First-principles data

When In2TeS4 (I4/m) is calculated with r2SCAN and r2SCAN+rVV10, the static dielectric constant is 17.1. Experimentally, In2Te3 (α, F-43m) has a static permittivity of 16. When In<sub>2</sub>Te<sub>3</sub> (indium sesquitelluride) (I4<sub>1</sub>md) is calculated with r2SCAN and r2SCAN+rVV10, the static dielectric constant is 9.3. We ran r2SCAN and r2SCAN+rVV10 on Be1 Hg1 Te2 (Cm) and found that its static dielectric constant is 14.5. When Ba1 P10 Si7 (P1) is calculated with r2SCAN, the static dielectric constant is 13.7. When Ga1 La1 Mn1 O5 (Pbam) is calculated with r2SCAN+U and HSE06, the static dielectric constant is 14.1. When Al1 Ir1 Ti1 Zn1 (F-43m) is calculated with r2SCAN, the static dielectric constant is 51.8. We ran r2SCAN and r2SCAN+rVV10 on Ca1 Sb2 Te4 (R-3m) and found that its static dielectric constant is 52.3. We ran r2SCAN and r2SCAN+rVV10 on HgCdTe2 (Pnma) and found that its static dielectric constant is 11.0.